Computed values

When 2H-WS2 (P63/mmc) with V on 4.17% of the W sites (7.7×10²⁰ cm⁻³) (bulk layered crystal, periodic array of neutral dopants, at the undoped r2SCAN+rVV10 lattice, no spin-orbit coupling) is calculated with r2SCAN on r2SCAN+rVV10 geometries (remark: not checked against measurements), the valence-band shift ΔEv relative to the undoped crystal, aligned at the host cores is 0.092 eV, the valence-band-edge spectral weight after doping is 97 %, the V share of the VB edge is 7.7 %, the conduction-band shift ΔEc relative to the undoped crystal, aligned at the host cores is 0.038 eV, the CBM spectral weight is 98 % and the vanadium character of the conduction band edge is 2.4 %.

When a shorted FeCAP made of (111)-oriented Pca21 Hf0.5Zr0.5O2 and Ru(0001) electrodes (6 cation planes thick, ordered alloy, hcp Ru strained to fit the film, abrupt single-domain model, polarization counted from cubic fluorite, polarized from bottom to top, with one added O atom just under cation plane 2 from the bottom (by its place in the cubic fluorite), one per 45 Å², neutral cell) is calculated with r2SCAN+rVV10 (remark: not checked against measurements; the defect is spread over several sites), the distance from the added O to the nearest Zr (after relaxation) is 2.07 Å, the distance from the added O to the nearest O (after relaxation) is 2.45 Å and the distance from the added O to the nearest Hf (after relaxation) is 2.08 Å.

We ran HSE06 + Boltzmann transport with a constant mean free path on β-Ca (r2SCAN structure) (remark: the same calculation in r2SCAN missed its lab check; the lattice has imaginary phonons at 295 K in one or more functionals) and found that its Hall carrier density at 295 K from the absolute value of the average Hall coefficient is 4.60 ×10²² cm⁻³ and its Hall mobility at 295 K divided by the mean free path in nm is 1.30 cm²/(V s).

When an O atom (bonded to 3 In; 3.23 Å from the defect) at interstitial H (charge -1; as a hydroxyl; nearest metals Zn at 2.4 Å, Ga at 2.9 Å, In at 2.9 Å, In at 2.9 Å and In at 3.0 Å) in In-Ga-Zn oxide (amorphous, 2:1:1 metal atomic ratio) is calculated with HSE06 on r2SCAN geometries (remark: such values missed their lab check; a learned potential made the glass; it may ionize in a larger cell; metals trap two of the electrons, and in HSE06 such forms are almost never as stable as charge +1; the sign means little, as η is near 1), the C_Q(¹⁷O) is 4.71 MHz.

When the Ge(OH)3-NH2 + OH⁻ reaction in water (Ge–N cleavage, cluster model of an oxidized Ge nitride surface) (3 further explicit waters, etchant at 1 mol/L, associative path) is calculated with ωB97M-V/SMD//B3LYP-D4 (remark: this method missed its lab check), the ΔE_elec of the reactant complex vs. separated reactants is -80.7 kJ mol⁻¹, the electronic energy ΔE of transition state 1 (hydrogen transfer and Ge–O bond formation) referenced to the free reactants is -44.0 kJ mol⁻¹, the electronic energy change from the separated reactants to the first intermediate (adduct) is -91.4 kJ mol⁻¹, the electronic energy of the second transition state (hydrogen transfer) with respect to the isolated reactants is -60.2 kJ mol⁻¹, the Eel(INT2, adduct) − Eel(separated reactants) is -86.7 kJ mol⁻¹ and the TS3 electronic energy (H transfer, vs. free reactants) is -72.6 kJ mol⁻¹.

We ran RPBE//rev-vdW-DF2 on CH3CH2CC adsorbed on Co/Si-terminated CoSi2(110) (remark: the same calculation in rev-vdW-DF2 missed its lab check) and found that its E_form using CH4 gas and H2 gas as references is 5.18 eV.

When a suspended 0.99 nm diameter [111]-oriented nanowire of Au (Fm-3m) (31 atoms per repeat) is calculated with RPBE on rescaled r2SCAN geometries (remark: this method missed its lab check on elements' work functions), the Φ is 4.69 eV.

We ran B2GP-PLYP-D3(BJ)//ωB97X-D3(BJ) on the gas-phase ion-pair formation e⁻ + CF3C≡CF → CF3CC⁺ (rearranged) + F⁻ + e⁻ (parent molecule: tetrafluoropropyne) (remark: not checked against measurements) and found that its 0 K thermochemical limit for the reaction is 12.42 eV.

When interstitial In in monoclinic ZrO2 (P21/c) (in the lowest form on its migration path) is calculated with DFT (PBEsol) (remark: a rival form or path lies close; not checked against measurements), the charge-state +3 relaxation volume, Fermi level pinned to the valence band edge is 13.0 Å^3 and the relaxation volume of the defect with charge +3, electron chemical potential at the CBM is 15.9 Å^3.

We ran rev-vdW-DF2 on Nb_Mo with an adjacent S vacancy in freestanding single-layer 2H-MoS2 (remark: such values missed their lab check) and found that its (0/-) level relative to the valence band maximum is 0.57 eV, its (0/-) level's depth below the conduction band minimum is 1.16 eV and its charge-state transition energy E(0/-1) on the absolute vacuum scale is -5.59 eV.

When the reaction CNH2* → NH2* + C* on Co/Si-terminated CoSi(100) is calculated with harmonic transition-state theory on rev-vdW-DF2 (remark: this method missed its lab check on barriers; the surface itself rearranges), the log10 kb (s⁻¹ per site, unit coverages) at 300 °C is 1.9.

When a Zn atom (bonded to 4 O; 2.40 Å from the defect) at an O vacancy (charge 0; the missing O was bonded to 1 In and 3 Zn; nearest metals Zn at 1.7 Å, In at 1.9 Å, Zn at 2.1 Å, Zn at 2.4 Å and Zn at 3.2 Å) in amorphous oxide of In and Zn in the atomic ratio 1:3 is calculated with LAK on r2SCAN geometries (remark: such values missed their lab check; a learned potential made the glass; it may ionize in a larger cell; the sign means little, as η is near 1), the ⁶⁷Zn C_Q is -26.3 MHz.

When a suspended 5-cation-layer-thick membrane cut parallel to the (010) plane of polar orthorhombic HfO2 (Pmn2_1) (indexed on a 3.4 × 5.1 × 3.8 Å cell, bare) is calculated with LDA on r2SCAN+rVV10 geometries (remark: not checked against measurements), the surface energy per unit area (mean of both faces) is 1.82 J/m^2, the energy with respect to the bulk monoclinic (P21/c) phase is 687.8 meV per cation, the energy of the parent bulk crystal relative to the bulk monoclinic (P21/c) phase is 101.0 meV per cation and the magnitude of the vacuum-level step across the film is 0.58 eV.

When the reaction O-H* + SiH3(NiPr2) → O-SiH3* + HNiPr2 (first ligand exchange) on hydroxylated α-Al2O3(0001), with 15.3 bridging OH per nm² (1.37 nm² cell) is calculated with transition-state theory on rev-vdW-DF2//r2SCAN+rVV10 (remark: r2SCAN+rVV10 missed its lab check on barriers), the log10 of the surface reaction rate constant in s⁻¹, starting from the adsorbed state, at 100 °C is 0.8, the log10 of the surface reaction rate constant in s⁻¹, starting from the adsorbed state, at 200 °C is 3.2, the log10 of the surface reaction rate constant in s⁻¹, starting from the adsorbed state, at 300 °C is 4.7 and the log10 of the surface reaction rate constant in s⁻¹, starting from the adsorbed state, at 400 °C is 5.8.

When an O atom (bonded to 1 In and 2 Ga at 1.88 to 2.14 Å) in InGaZnO4 quenched into the amorphous state at 3 K ps⁻¹ (defect-free, quenched sample 5) is calculated with r2SCAN meta-GGA (remark: such values missed their lab check; a learned potential made the glass), the C_Q(¹⁷O) is 3.42 MHz and the asymmetry ηQ of the quadrupole coupling tensor is 0.52.

When vacancy-mediated migration of Cu in AlTi2N (P63/mmc) (on Al's site, paired with a vacancy of Al) is calculated with r2SCAN meta-GGA (remark: this method missed its lab check), the activation energy of diffusion at a fixed vacancy concentration is 0.83 eV.

When a two-atom system of uncharged Ne and S in free space (lowest electronic state found, spin-unrestricted) is calculated with scalar-relativistic r2SCAN, the excess of α over β electrons at an interatomic distance of 0.1 Å is 2, the excess of α over β electrons at an interatomic distance of 0.125 Å is 2, the excess of α over β electrons at an interatomic distance of 0.15 Å is 2, the excess of α over β electrons at an interatomic distance of 0.2 Å is 2, the excess of α over β electrons at an interatomic distance of 0.25 Å is 2 and the excess of α over β electrons at an interatomic distance of 0.3 Å is 2.

When a V atom (in Cl2OV; bonded to O and 2 Cl, and to O of the surface) of the adsorbed product of the step O-H* + VOCl3 → O-VOCl2* + HCl on α-cristobalite SiO2(101) slab with single (Q3) silanols at a coverage of 4.9 nm⁻² (coverage 0.61 per nm²) is calculated with HSE06 ΔSCF on r2SCAN+rVV10 geometries (remark: its lab check passed, but had no case like this; its calibration, in a metal, may not carry over; the product may have lower forms; less sure, as electrons probably drifted into a level that the hole pulls down; less sure for a transition metal in a compound), the V 2p3/2 core-electron binding energy (CEBE) from the adsorbate-free substrate's vacuum level on a scale anchored to one measured line is 523.93 eV.

When substitutional Si on Al sites at the Σ3 (112)[1-10] STGB in CsCl-structured NiAl (4.98 solute atoms per nm²) is calculated with PBEsol + Landauer transport (remark: the same calculation in r2SCAN missed its lab check on pure metals' clean boundaries; may not be converged), the segregation-induced change in GB specific resistance is 0.092 fΩ m², the resistance-area product is 0.373 fΩ m², the mean electron reflectivity is 28.1 % and the Landauer G/A is 0.7543 ×10¹⁵ S/m².

We ran HSE06 hybrid DFT on Li-Ti co-doped wurtzite AlN with 8.33% Li and 16.7% Ti on the cation sites (stress-free, one quasi-random Al36Ti8Li4N48 cell) and found that its static dielectric constant in the c-plane, strain-clamped is 9.31 and its c-axis static dielectric constant, strain-clamped is 11.48.

When the surface reaction AlH2(Me-amd)(ads) → AlH2(ads) + Me-amd(ads) on Ir(111) (Me-amd: N,N'-dimethylacetamidinate) is calculated with harmonic transition-state theory on r2SCAN+rVV10//rev-vdW-DF2 (remark: the same calculation in rev-vdW-DF2 missed its lab check on barriers), the log10 of the reactive sticking coefficient at 300 °C is 0.0.

We ran transition-state theory on rev-vdW-DF2//r2SCAN+rVV10 on the reaction ZrCl4 → ZrCl3* + Cl* at a full inhibitor layer of (dimethylamino)trimethylsilane (bound by SiMe3(NMe2) → SiC5H14N* + ½ H2; 2.0 per nm²) on clean W(110) (1.48 nm² cell, gas at 10 Pa) (remark: not checked against measurements; a higher saddle may lie on the way; an unconfirmed saddle; the inhibitors move aside, over an unknown barrier; the product can fall back, so it assumes a further step that takes 1 s; with estimated vibrations) and found that its base-10 logarithm of the per-site net rate in s⁻¹ at 150 °C, assuming no competing reactions is 4.2, its base-10 logarithm of the per-site net rate in s⁻¹ at 250 °C, assuming no competing reactions is 3.8 and its base-10 logarithm of the per-site net rate in s⁻¹ at 350 °C, assuming no competing reactions is 1.4.

We ran r2SCAN+rVV10//rev-vdW-DF2 on Ni(cyclo[CCHCHCHCH])Cp adsorbed on Ni(111) (remark: the same calculation in rev-vdW-DF2 missed its lab check) and found that its formation energy relative to Ni(s), CH4(g) and H2(g) is 11.05 eV.

When Pd/Si-terminated Fe2P-type Pd2Si(0001) roughened by 0.5 monolayer of its own atoms on random lattice sites (mean of 2 samples, cut with its top layer 1.75 Å above the next (Pd/Si) layer, termination variant 1, 145 Å² surface cell) is calculated with r2SCAN meta-GGA (remark: not checked against measurements), the k∥-conserving fraction of electron reflection is 0.46 and the interband reflection fraction for electrons is 0.45.